Simulation summary

1. amorphous indium gallium zinc oxide with an atomic ratio of In:Ga:Zn = 1:4:1, Ga atom (bonded to 4 O; 3.38 Å from the defect) at an O vacancy holding one H (charge +1; as H on metal; the missing O was bonded to 1 In and 2 Ga; nearest metals Zn at 2.0 Å, In at 2.3 Å, Ga at 2.7 Å, Ga at 3.1 Å and Ga at 3.4 Å): DFT-r2SCAN (remark: such values missed their lab check; a learned potential made the glass; includes a lasting rearrangement of the glass) NQCC C_Q for Ga-71 -10.2 MHz, electric-field-gradient (EFG) asymmetry η 0.44
2. Ga2O3 in the amorphous phase, Ga atom (bonded to 5 O; 2.39 Å from the defect) at an O vacancy holding one H (charge -1; as H on metal; the missing O was bonded to 3 Ga; nearest metals Ga at 1.8 Å, Ga at 1.9 Å, Ga at 2.4 Å, Ga at 3.3 Å and Ga at 3.6 Å): LAK on r²SCAN geometries (remark: such values missed their lab check; a learned potential made the glass; metals trap two of the electrons, and in HSE06 such forms are almost never as stable as charge +1; the sign means little, as η is near 1) NQCC C_Q for Ga-71 7.0 MHz
3. amorphous indium gallium zinc oxide with an atomic ratio of In:Ga:Zn = 3:1:2, Ga atom (neighbours O at 1.84, 1.84, 1.87 and 1.87 Å; nearest metal Zn at 2.86 Å; 3.72 Å from the defect) at interstitial H (charge +1; as a hydroxyl; nearest metals Zn at 2.3 Å, Zn at 2.3 Å, Zn at 2.5 Å, In at 2.6 Å and In at 2.7 Å): HSE06 on r²SCAN geometries (remark: such values missed their lab check; a learned potential made the glass) NQCC C_Q for Ga-71 11.3 MHz, electric-field-gradient (EFG) asymmetry η 0.34
4. a-GaZnO (Ga:Zn = 1:2), Ga atom (bonded to 4 O; 3.77 Å from the defect) at an O vacancy (charge +2; the missing O was bonded to 1 Ga and 3 Zn; nearest metals Ga at 2.1 Å, Zn at 2.2 Å, Zn at 2.4 Å, Zn at 3.1 Å and Zn at 3.1 Å): HSE06 on r²SCAN geometries (remark: such values missed their lab check; a learned potential made the glass) NQCC C_Q for Ga-71 21.7 MHz
5. a-InGaO (In:Ga = 1:1), Ga atom (bonded to 4 O; 3.70 Å from the defect) at interstitial H (charge -1; as H on metal; nearest metals Ga at 1.7 Å, In at 2.0 Å, Ga at 2.7 Å, In at 3.3 Å and In at 3.3 Å): HSE06 on r²SCAN geometries (remark: such values missed their lab check; a learned potential made the glass; usually not the lowest form at this charge; the sign means little, as η is near 1) NQCC C_Q for Ga-71 12.9 MHz
6. amorphous InGaZnO4 of low density (5.53 g/cm³), Ga atom (bonded to 4 O; 3.09 Å from the defect) at interstitial H (charge -1; as H on metal; nearest metals Zn at 1.7 Å, In at 1.9 Å, Ga at 3.1 Å, Ga at 3.4 Å and Zn at 3.4 Å): LAK on r²SCAN geometries (remark: such values missed their lab check; a learned potential made the glass; usually not the lowest form at this charge) NQCC C_Q for Ga-71 -14.4 MHz
7. amorphous indium gallium zinc oxide with an atomic ratio of In:Ga:Zn = 2:2:1, Ga atom (bonded to 4 O at 1.82 to 1.92 Å), defect-free, melt-quenched sample 7: HSE06 on r²SCAN geometries (remark: such values missed their lab check; a learned potential made the glass) NQCC C_Q for Ga-71 -27.0 MHz
8. amorphous indium gallium zinc oxide with an atomic ratio of In:Ga:Zn = 1:2:1, Ga atom (bonded to 5 O at 1.86 to 2.14 Å), defect-free, melt-quenched sample 2: HSE06 on r²SCAN geometries (remark: such values missed their lab check; a learned potential made the glass) NQCC C_Q for Ga-71 12.8 MHz
9. a-InGaO (In:Ga = 3:1), Ga atom (bonded to 5 O at 1.89 to 2.24 Å), defect-free, melt-quenched sample 2: HSE06 on r²SCAN geometries (remark: such values missed their lab check; a learned potential made the glass) NQCC C_Q for Ga-71 -15.0 MHz
10. amorphous Ga-Zn oxide (Ga:Zn = 5:1), Ga atom (with a share of the trapped electrons; neighbours O at 1.84, 1.87 and 1.87 Å; nearest metal Ga at 2.44 Å; 1.49 Å from the defect) at an O vacancy (charge 0; the missing O was bonded to 3 Ga; nearest metals Ga at 1.5 Å, Ga at 1.6 Å, Ga at 2.2 Å, Ga at 3.4 Å and Ga at 3.7 Å): HSE06 on r²SCAN geometries (remark: such values missed their lab check; a learned potential made the glass) NQCC C_Q for Ga-71 14.0 MHz, electric-field-gradient (EFG) asymmetry η 0.58
11. amorphous indium gallium zinc oxide with an atomic ratio of In:Ga:Zn = 1:1:2, Ga atom (bonded to 4 O; 3.82 Å from the defect) at interstitial H (charge +1; as a hydroxyl; nearest metals Zn at 2.3 Å, In at 2.5 Å, Zn at 2.6 Å, In at 2.7 Å and Zn at 3.2 Å): DFT-r2SCAN (remark: such values missed their lab check; a learned potential made the glass) NQCC C_Q for Ga-71 -18.0 MHz, electric-field-gradient (EFG) asymmetry η 0.88
12. amorphous indium gallium zinc oxide with an atomic ratio of In:Ga:Zn = 2:1:1, Ga atom (bonded to 4 O; 3.81 Å from the defect) at an O vacancy (charge 0; the missing O was bonded to 2 Ga and 1 Zn; nearest metals Ga at 1.4 Å, Ga at 1.5 Å, Zn at 2.1 Å, Ga at 2.8 Å and Ga at 3.7 Å): DFT-r2SCAN (remark: such values missed their lab check; a learned potential made the glass) NQCC C_Q for Ga-71 17.9 MHz, electric-field-gradient (EFG) asymmetry η 0.76
13. a-InGaO (In:Ga = 1:2), Ga atom (bonded to 5 O; 3.49 Å from the defect) at an O vacancy (charge 0; the missing O was bonded to 1 In and 2 Ga; nearest metals Ga at 1.6 Å, Ga at 1.7 Å, In at 2.2 Å, In at 3.3 Å and Ga at 3.5 Å): DFT-r2SCAN (remark: such values missed their lab check; a learned potential made the glass) NQCC C_Q for Ga-71 -9.9 MHz, electric-field-gradient (EFG) asymmetry η 0.65
14. amorphous indium gallium zinc oxide with an atomic ratio of In:Ga:Zn = 4:2:3, Ga atom (bonded to 5 O; 3.35 Å from the defect) at an O vacancy holding two H (charge +2; as one H on metal and a hydroxyl; the missing O was bonded to 2 In and 2 Ga; nearest metals Ga at 1.8 Å, Ga at 2.2 Å, In at 2.4 Å, In at 2.5 Å and Zn at 3.5 Å): DFT-r2SCAN (remark: such values missed their lab check; a learned potential made the glass) NQCC C_Q for Ga-71 -17.3 MHz, electric-field-gradient (EFG) asymmetry η 0.70
15. a-InGaO (In:Ga = 1:5), Ga atom (bonded to 4 O; to 5 O without the defect; 3.90 Å from the defect) at interstitial H (charge -1; as H on metal; nearest metals Ga at 1.7 Å, In at 2.3 Å, Ga at 2.5 Å, In at 2.8 Å and In at 3.1 Å): DFT-r2SCAN (remark: such values missed their lab check; a learned potential made the glass; usually not the lowest form at this charge) NQCC C_Q for Ga-71 -27.6 MHz, electric-field-gradient (EFG) asymmetry η 0.40
16. amorphous In-Ga-Zn oxide (In:Ga:Zn = 2:3:1), Ga atom (bonded to 6 O; 3.78 Å from the defect) at an O vacancy holding one H (charge +1; as H on metal; the missing O was bonded to 2 In and 1 Ga; nearest metals Ga at 1.7 Å, In at 2.1 Å, In at 3.3 Å, In at 3.5 Å and Ga at 3.6 Å): LAK on r²SCAN geometries (remark: such values missed their lab check; a learned potential made the glass) NQCC C_Q for Ga-71 5.2 MHz
17. amorphous indium gallium zinc oxide with an atomic ratio of In:Ga:Zn = 2:1:2, Ga atom (bonded to 4 O at 1.79 to 1.88 Å), defect-free, melt-quenched sample 3: DFT-r2SCAN (remark: such values missed their lab check; a learned potential made the glass) NQCC C_Q for Ga-71 -17.7 MHz, electric-field-gradient (EFG) asymmetry η 0.69
18. amorphous indium gallium zinc oxide with an atomic ratio of In:Ga:Zn = 3:1:1, Ga atom (with a share of the trapped electrons; neighbours O at 1.85, 1.85, 1.89 and 1.91 Å; nearest metal In at 2.95 Å; 2.2 Å from the defect) at an O vacancy (charge 0; the missing O was bonded to 3 In and 1 Ga; nearest metals In at 2.1 Å, In at 2.1 Å, Ga at 2.2 Å, In at 2.4 Å and In at 2.6 Å): DFT-r2SCAN (remark: such values missed their lab check; a learned potential made the glass; it may ionize in a larger cell) NQCC C_Q for Ga-71 27.6 MHz, electric-field-gradient (EFG) asymmetry η 0.56
19. a-GaZnO (Ga:Zn = 2:1), Ga atom (with a share of the trapped electrons; neighbours O at 1.88, 1.92 and 1.93 Å; nearest metal Zn at 2.35 Å; 3.33 Å from the defect) at interstitial H (charge -1; as a hydroxyl; nearest metals Ga at 2.4 Å, Zn at 2.4 Å, Ga at 2.7 Å, Ga at 2.9 Å and Ga at 2.9 Å): HSE06 on r²SCAN geometries (remark: such values missed their lab check; a learned potential made the glass; metals trap two of the electrons, and in HSE06 such forms are almost never as stable as charge +1; includes a lasting rearrangement of the glass) NQCC C_Q for Ga-71 -29.6 MHz, electric-field-gradient (EFG) asymmetry η 0.19
20. amorphous In-Ga-Zn oxide (In:Ga:Zn = 3:2:1), Ga atom (bonded to 4 O; 3.03 Å from the defect) at an O vacancy (charge 0; the missing O was bonded to 2 In and 1 Ga; nearest metals In at 1.8 Å, In at 2.3 Å, Ga at 2.6 Å, Ga at 3.0 Å and Ga at 3.3 Å): LAK on r²SCAN geometries (remark: such values missed their lab check; a learned potential made the glass; it may ionize in a larger cell) NQCC C_Q for Ga-71 -10.3 MHz
21. amorphous indium gallium zinc oxide with an atomic ratio of In:Ga:Zn = 1:3:6, Ga atom (bonded to 4 O at 1.84 to 1.91 Å) (the lower in coupling of 2 such), defect-free, melt-quenched sample 3: DFT-r2SCAN (remark: such values missed their lab check; a learned potential made the glass) NQCC C_Q for Ga-71 -4.9 MHz, electric-field-gradient (EFG) asymmetry η 0.25
22. amorphous indium gallium zinc oxide with an atomic ratio of In:Ga:Zn = 1:3:2, Ga atom (neighbours O at 1.81, 1.82, 1.87 and 1.91 Å; nearest metal Zn at 3.08 Å; 2.39 Å from the defect) at interstitial H (charge +1; as a hydroxyl; nearest metals Ga at 2.4 Å, Zn at 2.5 Å, Ga at 2.9 Å, In at 3.0 Å and In at 3.0 Å): DFT-r2SCAN (remark: such values missed their lab check; a learned potential made the glass) NQCC C_Q for Ga-71 15.9 MHz, electric-field-gradient (EFG) asymmetry η 0.83
23. amorphous indium gallium zinc oxide with an atomic ratio of In:Ga:Zn = 5:1:6, Ga atom (bonded to 4 O; 3.73 Å from the defect) at interstitial H (charge -1; as H on metal; nearest metals Zn at 1.6 Å, In at 2.0 Å, Zn at 3.0 Å, Ga at 3.1 Å and Zn at 3.2 Å): LAK on r²SCAN geometries (remark: such values missed their lab check; a learned potential made the glass; usually not the lowest form at this charge) NQCC C_Q for Ga-71 22.5 MHz